LiCoRuF6 (P-31c)
functional: r2SCAN+U
formation energy from the elements: -2.33 eV/atom

VMnGe (Pnma)
functional: r2SCAN meta-GGA
D(EF): 0.32 per eV per atom

Sc5RhPt2 (Pbam)
functional: r2SCAN meta-GGA
interband part of Im ε(ω) at a photon energy of 0.5 eV: 60
interband part of Im ε(ω) at a photon energy of 0.75 eV: 40
interband part of Im ε(ω) at a photon energy of 1 eV: 29
interband part of Im ε(ω) at a photon energy of 1.25 eV: 28
interband part of Im ε(ω) at a photon energy of 1.5 eV: 25
interband part of Im ε(ω) at a photon energy of 2 eV: 15

Nb12Bi3Sb (Pmmm)
functional: r2SCAN meta-GGA
ρλ product along the least favorable axis: 41.4 ×10⁻¹⁶ Ω m²